- DyAu2Al2 (space group P4/nmm): MS0 density of states N(E) averaged over approximately EF ± 0.2 eV 1.322 states/eV per atom, spin polarization near the Fermi level -70.16 %, largest on-site spin moment 4.409 μB
- CaRhSb2 (space group R3m), (11-20) face, film 6.4 angstroms in thickness: r2SCAN density of states N(E) averaged over approximately EF ± 0.2 eV 0.484 states/eV per atom
- HfTiPd4Al2 (space group P-6m2), (11-20) face, film 10.6 angstroms in thickness: PBEsol density of states N(E) averaged over approximately EF ± 0.2 eV 0.764 states/eV per atom
- Ru4Ni3, (100) film, about 8 Å thick ({221} on the underlying cubic axes), with Ir for the outermost Ru: TM density of states N(E) averaged over approximately EF ± 0.2 eV 1.398 states/eV per atom
- BaScAu (space group P4/nmm), (101) face, film 12.1 angstroms in thickness: PBEsol density of states N(E) averaged over approximately EF ± 0.2 eV 1.431 states/eV per atom
- Ti2CrCN2 (space group Immm), (010) face, film 8.3 angstroms in thickness: HSE06 density of states N(E) averaged over approximately EF ± 0.2 eV 0.171 states/eV per atom, spin polarization near the Fermi level 6.10 %, largest on-site spin moment 2.910 μB
- SrLa4Ag5 (space group P4/mmm), (110) face, film 10.7 angstroms in thickness: PBEsol density of states N(E) averaged over approximately EF ± 0.2 eV 1.084 states/eV per atom
- Ti2Sn (space group I4/mmm), (001) face, film 9.0 angstroms in thickness: r2SCAN+SOC density of states N(E) averaged over approximately EF ± 0.2 eV 1.874 states/eV per atom